Calculated properties

compound & space group & method & remark & energy of mixing from SrCuAs and BaCuAs in the P-6m2 structure [meV/atom] \\
\hline
rhombohedral BaSr2Cu3As3 & R32 & MS2 & doubtful: it includes the strain energy of another functional's geometry & 8.020 \\
rhombohedral Ba2SrCu3As3 & R32 & MS2 & doubtful: it includes the strain energy of another functional's geometry & 7.608 \\